First-principles data

At the r2SCAN meta-GGA level, an O atom (bonded to 1 In, 1 Ga and 1 Zn; 3.28 Å from the defect) at an O vacancy (charge +2; the missing O was bonded to 3 In and 1 Zn; nearest metals In at 2.1 Å, Zn at 2.2 Å, In at 2.4 Å, In at 2.9 Å and Ga at 3.0 Å) in a-InGaZnO4 (remark: such values missed their lab check; a learned potential made the glass) shows a ¹⁷O quadrupolar coupling constant C_Q of 5.17 MHz and an electric field gradient asymmetry parameter of 0.24. At the HSE06 on r²SCAN geometries level, an O atom (bonded to 3 Ga; 3.81 Å from the defect) at an O vacancy (charge 0; the missing O was bonded to 3 Ga; nearest metals Ga at 1.5 Å, Ga at 1.6 Å, Ga at 2.5 Å, Ga at 3.3 Å and Ga at 3.3 Å) in a-Ga2O3 (remark: such values missed their lab check; a learned potential made the glass) shows a ¹⁷O quadrupolar coupling constant C_Q of 6.33 MHz. At the HSE06 on r²SCAN geometries level, an O atom (bonded to 4 In; 3.88 Å from the defect) at interstitial H (charge -1; as a hydroxyl; nearest metals In at 2.5 Å, Zn at 2.5 Å, In at 2.6 Å, In at 2.6 Å and Zn at 2.7 Å) in amorphous In-Ga-Zn oxide (In:Ga:Zn = 2:1:1) (remark: such values missed their lab check; a learned potential made the glass; metals trap two of the electrons, and in HSE06 such forms are almost never as stable as charge +1) shows a ¹⁷O quadrupolar coupling constant C_Q of -2.06 MHz.